First-principles data

Mo2Tc (P42/mmc), (210) surface by r²SCAN+rVV10 -> γ_surf 3.43 J/m2
LiCuO (#139) by HSE06 -> computed minimum direct band gap 2.99 eV
BaSrCu2As2 (P-3m1) by r²SCAN -> shear modulus 42 GPa, Young's modulus 102 GPa
CaAg6 (#139) by r²SCAN -> volume 19.6 Å3/atom
yttrium tungstate (#15) by DD-r²SCANH with spin-orbit coupling -> computed bandgap 6.35 eV
Cu4AlSi (P21/m) by r²SCAN -> shear modulus 73 GPa, Young's modulus 189 GPa
strontium peroxide (#64), temperature: 600, bands: hse06, carriers: electrons, doping: 21 by r²SCAN's bands fitted to HSE06's (with spin-orbit coupling) -> HSE06+SOC band gap of the bands used 5.36 eV
YBiO3(11-20) slab (#161) by r²SCAN (remark: perhaps lowered by a distortion) -> γ_surf 0.88 J/m2